DFT results

When MoNiTi2 [Fm-3m] is calculated with SCAN, the theoretical energy band gap is 0.00 eV. We ran LDA on GeS3Zn [R3m] and found that its DOS near E_F (about ±0.2 eV) is 0.265 states/eV per atom. When ε-O5PV [Cc] is calculated with HSE03, the theoretical energy band gap is 2.97 eV. We ran HSE06 on C2SiTi [P6_3mc] (-1% (0001) biaxial strain) and found that its theoretical energy band gap is 1.72 eV.